Q: What does DFT (LDA) give for the (11-20) surface of Mo4C3 (R3m) (6.0 Å film) (remark: doubtful: it includes the strain energy of another functional's geometry)?
A: The surface energy per unit area is 3.09 J/m2.

Q: What does BLYP+D3 give for neutral Va_Te in BiCsSTe (R3m, no. 160) (28-atom simulation cell, with respect to the elemental phases) (remark: doubtful: it includes the strain energy of another functional's geometry)?
A: The formation enthalpy is 2.17 eV.

Q: What does DFT (PBEsol) give for Au3CuIn (P21/c)?
A: The enthalpy of formation is -0.10 eV per atom.

Q: What does optPBE-vdW give for the (101) face of intermetallic Y4Sc3 (I4/mmm, no. 139) (d_slab = 10.2 Å)?
A: The DOS near E_F (about ±0.2 eV) is 1.803 states/eV per atom.

Q: What does hybrid DFT (HSE06) give for FeK2GeTe4 (I-42m, no. 121)?
A: The calculated largest energy gap near the Fermi level is 0.379 eV, the calculated highest occupied to lowest unoccupied eigenvalue gap is 0.379 eV and the maximum local spin moment is 3.574 μB.

Task: estimate the HISS result for the (100) surface of Al2MnWO8 (Cmmm) (9.3 Å film) (remark: doubtful: the result may owe much to the strain of another method's geometry).
Answer: ionization potential (IP) 7.01 eV

Task: estimate the PET-MAD-S 1.6 (machine-learned potential) result for Pt8Pd (I4/mmm).
Answer: enthalpy of formation -0.02 eV per atom

Task: estimate the DFT (r2SCAN) result for Ir2Ba2S3O (Pm, no. 6) (remark: doubtful: the cell and its end members may not have kept one structure).
Answer: E_mix (ref. BaIrO2 and BaIrS2, both Cmcm) 70.63 meV/atom

Q: What does hybrid DFT (HSE06) give for HfTaNb4N6 (P-6m2)?
A: The DOS near E_F (about ±0.4 eV) is 0.165 states/eV per atom, the isotropic shear modulus μ (Hill approximation) is 223.0 GPa, the Young's modulus (Voigt–Reuss–Hill average) is 549.6 GPa, the c11 is 652.5 GPa, the c12 is 213.7 GPa and the c13 is 160.7 GPa.

Q: What does DFT (r2SCAN) give for Sb_Ir in A15 IrNb3 (1 in every 8 substituted)?
A: The DOS near E_F (about ±0.4 eV) is 0.735 states/eV per atom.

Task: estimate the DFT (PBEsol) result for N_O (6-fold site) in RbSr2BiO5 (rubidium strontium bismuth oxide) (Immm, no. 71) (1 in every 20 substituted).
Answer: total spin magnetic moment of the cell 1 μB and maximum local spin moment 0.635 μB

Q: What does HISS give for neutral Va_Ba (9-fold site) in Ba3LaFe2O9 (barium lanthanum iron oxide) (P-3m1, no. 164) (30 atoms/cell)?
A: The total spin magnetic moment of the cell is 12 μB and the maximum local spin moment is 3.157 μB.

Task: estimate the DFT (PBEsol) result for Ba2Au5Sb3 (P-4m2).
Answer: enthalpy of formation -0.43 eV per atom

Task: estimate the N12-SX result for the (11-20) face of CdKSbCl6 (P312, no. 149) (d_slab = 13.7 Å).
Answer: ionization potential (IP) 7.14 eV

Task: estimate the DFT (PBEsol) result for neutral F_i in AlInPAs (I212121, no. 24) (32-atom simulation cell, with respect to the elemental phases).
Answer: formation enthalpy -2.13 eV

Task: estimate the DFT (r2SCAN) result for Zn_Ga (12-fold site) in intermetallic La3Ga3Al8 (Immm, no. 71) (1 in every 9 substituted).
Answer: DOS near E_F (about ±0.4 eV) 0.312 states/eV per atom